Simulation summary

compound; symmetry; system; observed; method; remark; result
rock-salt CaO; Fm-3m; -0.8% biaxial strain in the (111) plane; unstrained CaO (NaCl structure, Fm-3m): smallest direct gap 6.88 eV (2 K, at X); DFT-HSE06; -; calculated smallest direct gap 5.650 eV
YAgS2; P3m1; -; -; DFT (LDA); doubtful; mean electron effective mass 0.28 m_e
titanium vanadium arsenide (TiVAs); P4/nmm; -; -; DFT-PBEsol; -; "resistivity times mean free path, ρλ (in the basal plane) 17.46 10⁻¹⁶ Ω m²; resistivity times mean free path, ρλ (along c) 21.98 10⁻¹⁶ Ω m²; Poisson's ratio (Hill average) 0.259; longitudinal speed of sound in a polycrystal 6.101 km/s; transverse speed of sound in a polycrystal 3.481 km/s; elastic Debye temperature 463.2 K"
ScTe; P63/mmc; -; -; DFT-PBEsol; without LO-TO splitting; highest zone-center phonon frequency 232 cm-1